First-principles data

| Formula | Symmetry | Method | Result |
|---|---|---|---|
| RuCu8 | I4/mmm | hybrid DFT (HSE06) | density of states within about 0.2 eV of the Fermi level 0.380 states/eV per atom |
| Hf2NbAl | P4/mmm, no. 123 | WC | density of states within about 0.2 eV of the Fermi level 1.194 states/eV per atom; mean Fermi velocity 2.721 10⁵ m/s |
| Ag3Si2 | R-3m | MS-PBEl | density of states within about 0.2 eV of the Fermi level 0.287 states/eV per atom |
| CaNiS2 | Cmcm | DFT (LDA) | density of states within about 0.2 eV of the Fermi level 0.472 states/eV per atom |
| ordered Ba0.75Ca0.25 | Pmm2, no. 25 | DFT-PBEsol | density of states within about 0.2 eV of the Fermi level 1.517 states/eV per atom; Drude plasma energy (mean over directions) 1.928 eV; resistivity times mean free path, ρλ (mean over directions) 34.92 10⁻¹⁶ Ω m² |
| AuPbAs | P3m1 | DFT (LDA) | density of states within about 0.2 eV of the Fermi level 0.205 states/eV per atom |
| MgZr3 | Pmmn, no. 59 | WC | density of states within about 0.2 eV of the Fermi level 0.982 states/eV per atom |
| TiNbCN | P-3m1, no. 164 | HSE12 | density of states within about 0.2 eV of the Fermi level 0.160 states/eV per atom |